Formula & Symmetry & Case & Functional & Result \\
\hline
Fe2Pt5Ni2Si & P4/mmm & - & r²SCAN & density of states within about 0.2 eV of the Fermi level 0.790 states/eV per atom; spin polarisation near the Fermi level -58.05 %; largest spin moment on one atom 3.180 μB \\
tetragonal RuZr$_{2}$Ge$_{2}$ & P4/mbm & +1% uniaxial strain along [110] & r²SCAN & density of states within about 0.2 eV of the Fermi level 0.318 states/eV per atom; energy relative to the unstrained cell 1.401 meV/atom; uniaxial stress, positive in tension 2.549 GPa \\
hexagonal SnMn$_{2}$ & P$\bar{6}$2m & spins alternating (0001) planes & r²SCAN & density of states within about 0.2 eV of the Fermi level 0.480 states/eV per atom; spin polarisation near the Fermi level 21.50 %; largest spin moment on one atom 3.591 μB \\
antiperovskite InSc$_{3}$N & - & at 6 GPa & WC & density of states within about 0.2 eV of the Fermi level 0.435 states/eV per atom \\